Calculated properties

- atomic sulfur occupying a subsurface interstice of aluminum/scandium-terminated Al₃Sc(111), 1.1 S atoms/nm², most stable site up to 2.15 Å deep: RPBE on rescaled rev-vdW-DF2 geometries (remark: the same calculation in rev-vdW-DF2 missed its lab check on pure metals; metastable, as a structure with a displaced host atom lies over 1 eV lower) absorption energy (S taken from gaseous H2S minus H2, negative if exothermic) 0.88 eV, energy relative to S on the surface 2.68 eV
- subsurface interstitial O under the ferromagnetic Ni(111) surface, 2.1 O atoms/nm², most stable site up to 2.15 Å deep: RPBE on rescaled rev-vdW-DF2 geometries (remark: the same calculation in rev-vdW-DF2 missed its lab check on pure metals) absorption energy (O taken from gaseous H2O minus H2, negative if exothermic) 2.73 eV, energy relative to O on the surface 2.46 eV
- H at a subsurface interstitial site of Al(111), 2.0 H atoms/nm², most stable site up to 2.15 Å deep: RPBE on rescaled rev-vdW-DF2 geometries (remark: the same calculation in rev-vdW-DF2 missed its lab check on pure metals) absorption energy (H taken from gaseous ½ H2, negative if exothermic) 0.82 eV, energy relative to H on the surface 0.47 eV
- C at a subsurface interstitial site of Ta(110), 1.6 C atoms/nm², most stable site up to 2.15 Å deep: rev-vdW-DF2 (remark: this method missed its lab check on pure metals) absorption energy (C taken from gaseous CH4 minus 2 H2, negative if exothermic) 0.11 eV, energy relative to C on the surface 0.04 eV
- subsurface interstitial B under the Si-terminated tetragonal MoSi2(112) surface, 1.2 B atoms/nm², most stable site up to 2.15 Å deep: RPBE on rescaled rev-vdW-DF2 geometries (remark: the same calculation in rev-vdW-DF2 missed its lab check on pure metals) absorption energy (B taken from gaseous BH3 minus 3/2 H2, negative if exothermic) -0.28 eV, energy relative to B on the surface -0.63 eV
- atomic carbon occupying a subsurface interstice of aluminum/rhodium-terminated RhAl(110), 1.3 C atoms/nm², most stable site 2.15 to 4.3 Å deep: rev-vdW-DF2 (remark: this method missed its lab check on pure metals) absorption energy (C taken from gaseous CH4 minus 2 H2, negative if exothermic) 4.72 eV, energy relative to C on the surface 1.72 eV
- interstitial F in the subsurface of Si-terminated TaSi₂(10-12), 1.0 F atoms/nm², most stable site up to 2.15 Å deep: RPBE on rescaled rev-vdW-DF2 geometries (remark: the same calculation in rev-vdW-DF2 missed its lab check on pure metals; a host atom moved far off its site) absorption energy (F taken from gaseous HF minus ½ H2, negative if exothermic) 2.41 eV, energy relative to F on the surface 3.43 eV
- atomic hydrogen occupying a subsurface interstice of nickel/silicon-terminated NiSi(010), axes b < a < c, 1.7 H atoms/nm², most stable site 2.15 to 4.3 Å deep: r2SCAN+rVV10 on rescaled rev-vdW-DF2 geometries (remark: the same calculation in rev-vdW-DF2 missed its lab check on pure metals) absorption energy (H taken from gaseous ½ H2, negative if exothermic) 0.92 eV, energy relative to H on the surface 1.44 eV
- B at a subsurface interstitial site of Cu(111), 2.0 B atoms/nm², most stable site up to 2.15 Å deep: BEEF-vdW on rescaled rev-vdW-DF2 geometries (remark: the same calculation in rev-vdW-DF2 missed its lab check on pure metals) absorption energy (B taken from gaseous BH3 minus 3/2 H2, negative if exothermic) 0.54 eV, energy relative to B on the surface -0.73 eV
- interstitial C in the subsurface of Si-terminated Mo₃Si(110), 1.5 C atoms/nm², most stable site 2.15 to 4.3 Å deep: r2SCAN+rVV10 on rescaled rev-vdW-DF2 geometries (remark: the same calculation in rev-vdW-DF2 missed its lab check on pure metals) absorption energy (C taken from gaseous CH4 minus 2 H2, negative if exothermic) 4.20 eV, energy relative to C on the surface 1.56 eV
- O at a subsurface interstitial site of Pt(111), 2.1 O atoms/nm², most stable site up to 2.15 Å deep: BEEF-vdW on rescaled rev-vdW-DF2 geometries (remark: the same calculation in rev-vdW-DF2 missed its lab check on pure metals) absorption energy (O taken from gaseous H2O minus H2, negative if exothermic) 3.72 eV, energy relative to O on the surface 2.47 eV
- atomic carbon occupying a subsurface interstice of aluminum/nickel-terminated NiAl(110), 1.4 C atoms/nm², most stable site up to 2.15 Å deep: RPBE on rescaled rev-vdW-DF2 geometries (remark: the same calculation in rev-vdW-DF2 missed its lab check on pure metals) absorption energy (C taken from gaseous CH4 minus 2 H2, negative if exothermic) 3.35 eV, energy relative to C on the surface 0.94 eV
- N at a subsurface interstitial site of Ru(0001), 1.7 N atoms/nm², most stable site up to 2.15 Å deep: BEEF-vdW on rescaled rev-vdW-DF2 geometries (remark: the same calculation in rev-vdW-DF2 missed its lab check on pure metals) absorption energy (N taken from gaseous NH3 minus 3/2 H2, negative if exothermic) 2.03 eV, energy relative to N on the surface 2.20 eV
- subsurface interstitial C under the Si-terminated NbSi2(10-12) surface, 1.0 C atoms/nm², most stable site up to 2.15 Å deep: RPBE on rescaled rev-vdW-DF2 geometries (remark: the same calculation in rev-vdW-DF2 missed its lab check on pure metals; a host atom moved far off its site) absorption energy (C taken from gaseous CH4 minus 2 H2, negative if exothermic) 2.80 eV, energy relative to C on the surface 0.59 eV
- C at a subsurface interstitial site of Rh(100), 1.7 C atoms/nm², most stable site up to 2.15 Å deep: r2SCAN+rVV10 on rescaled rev-vdW-DF2 geometries (remark: the same calculation in rev-vdW-DF2 missed its lab check on pure metals) absorption energy (C taken from gaseous CH4 minus 2 H2, negative if exothermic) 2.16 eV, energy relative to C on the surface 1.50 eV
- subsurface interstitial B under the ferromagnetic Co(0001) surface, 2.1 B atoms/nm², most stable site 2.15 to 4.3 Å deep: rev-vdW-DF2 (remark: this method missed its lab check on pure metals) absorption energy (B taken from gaseous BH3 minus 3/2 H2, negative if exothermic) -0.36 eV, energy relative to B on the surface 0.08 eV